Compound, Symmetry, System, Functional, Remark, Result, experiment
TaBi6O12, #148, "neutral He interstitial (He_{i}), supercell of 38 atoms", HSE06, "doubtful: the cells may differ in a second way, such as a distortion that only some of them made, so their differences needn't come from the stated change", density of states within about 0.4 eV of the Fermi level 0.001 states/eV per atom, -
MnAl, #51, -, r2SCAN, -, density of states within about 0.4 eV of the Fermi level 0.538 states/eV per atom; spin polarisation near the Fermi level -37.39 %; largest spin moment on one atom 2.987 μB, "MnAl (τ, P4/mmm): ordered moment = 1.94 μB (for Mn)"
Ti5S4, #87, -, PBEsol, -, density of states within about 0.4 eV of the Fermi level 0.731 states/eV per atom, -
Hf2CrIn, #123, "Sn atom occupying an In lattice site (Sn_{In}), sublattice concentration 1/8", r2SCAN, -, density of states within about 0.4 eV of the Fermi level 0.603 states/eV per atom, -
TiSi2, #153, "Cd atom occupying a Ti lattice site (Cd_{Ti}), sublattice concentration 1/9", r2SCAN+SOC, -, density of states within about 0.4 eV of the Fermi level 0.351 states/eV per atom, -
LaIrSiP, #129, "neutral vacant P site (Va_{P}), supercell of 32 atoms", rSCAN, -, density of states within about 0.4 eV of the Fermi level 0.346 states/eV per atom, -
Y4AsSe3, #65, -, SCAN+rVV10, -, density of states within about 0.4 eV of the Fermi level 0.396 states/eV per atom, -
NbMoS2Se2, #44, "neutral vacant Se site (Va_{Se}) (next to 3 Mo), supercell of 24 atoms", SG4, -, density of states within about 0.4 eV of the Fermi level 0.498 states/eV per atom, -